{"compound": "α-cristobalite SiO2(101) with 4.9 single silanols per nm²", "system": "band of the bend of OH bonded to Si (2 modes per cell) at the reacting site after the step O-MoCl4* + H2O → O-MoCl3(OH)* + HCl (earlier: MoCl5 binds at O-H and loses Cl as HCl), 1.6 nm² cell", "method": "r2SCAN+rVV10", "remark": "such values missed their lab check in r2SCAN+rVV10; the product may have lower forms", "harmonic vibrational frequency (intensity-weighted average) [cm^-1]": 1007}
{"compound": "Si(100)-(2×1), with one OH and one H on each dimer, and every OH on the same side of the row", "system": "band of the Si-O stretch of OH bonded to Si (one mode per cell) at the reacting site before the step O-H* + MoO2Cl2 → O-MoO2Cl* + HCl, 1.2 nm² cell", "method": "rev-vdW-DF2", "band position (harmonic approximation) [cm^-1]": 776}
{"compound": "β-Si3N4", "space_group": "P63/m", "system": "C on Si's site next to Ti on Si's site, charge -2, C1 symmetry, local vibrational mode: the 2nd highest of 2 found about its light atoms, in a phonon gap", "method": "r2SCAN", "remark": "its lab check passed, but had no case like this; the ground state's spin is unsure; the defect has a further local mode, which wasn't calculated; further local modes may be missing; may lie within the host's longitudinal optical band", "harmonic wavenumber ν̃ [cm^-1]": 768, "harmonic vibrational wavenumber after ¹²C → ¹³C isotopic substitution of the defect's C [cm^-1]": 757}